1. a-SiO2 slab with 4.1 surface OH per nm², reaction O-H* + Ru(tmm)(CO)3 → O-Ru(CO)3(tmm·H)* (Ru(tmm)(CO)3 = tricarbonyl(trimethylenemethane)ruthenium) at a full inhibitor layer of (3-aminopropyl)triethoxysilane (bound by APTES + H* → SiC7H18NO2* + C2H6O; 1.4 per nm²), less one molecule per cell,, in-plane cell area 1.45 nm²: HSE06-D3(BJ)//r²SCAN+rVV10 (remark: not checked against measurements; from a constrained structure, not a true saddle; one patch of a glass that a learned potential made; the slab has a lower form) energy of the transition state with respect to the separated reactants 0.73 eV, E_a from the adsorbed state 1.61 eV, transition-state destabilization by the inhibitor (positive if raised), inhibited minus uninhibited surface at their respective best sites 0.61 eV